We ran r2SCAN on the (1 1 0) La2AgN surface in Cmcm, No. 63 (remark: perhaps lowered by a distortion) and found that its surface formation energy is 0.83 J/m2.

We ran r2SCAN on a neutral O vacancy in Ba4Ru6O19 in I23, No. 197 and found that its net magnetic moment of the vacancy supercell relative to the pristine supercell is 0.92 Bohr magnetons.

We ran the study of adsorption in HSE06+D4 (starting from r2SCAN's structures) on the (1 0 1) NbMoC surface in Fdd2, No. 43 (remark: on one of two sides that nearly tie) and found that its energy of adsorption of hydrogen from D4-corrected HSE06 is -1.07 eV, its energy of adsorption of chlorine from D4-corrected HSE06 is -2.55 eV and its ΔE_H* − ΔE_Cl* at the HSE06-D4 level is 1.48 eV.

When Zr4Ga3Ge in Pmma, No. 51 is calculated with r2SCAN, the surface energy of the most stable facet and termination is 1.24 J/m2 and the electron work function for the energetically most favorable surface orientation and termination is 4.51 eV.

We ran r2SCAN on the (21-30) LuYO3 surface in P63/mmc, No. 194 and found that its surface formation energy is 1.41 J/m2.

When the (0 1 1) CoNiSi2 surface in P21/m, No. 11 is calculated with the study of adsorption in HSE06+D4 (starting from r2SCAN's structures), the energy of adsorption of hydrogen from D4-corrected HSE06 is -0.56 eV, the energy of adsorption of CH3 from the D4-corrected HSE06 hybrid functional is -0.42 eV and the ΔΔE_ads(H − CH3) with the D4-corrected HSE06 hybrid functional is -0.14 eV.

We ran r2SCANh on La24BiIn7O48 in Cm, No. 8 and found that its computed energy gap including spin-orbit interaction is 3.35 eV, its ρ is 6.45 g/cm3 and its energy above the lowest-energy combination of other phases is 34 meV atom⁻¹.

We ran r2SCAN on Ba24VMo7O48 in P1 and found that its mean atomic volume is 16.1 Å3/atom.